Computed values

With PBEsol, we obtain for Al substituting for Pb in Sc3BPb (R-3m) (1 in 7) a calculated HOMO-LUMO energy gap ΔE_HL of 0.000 eV.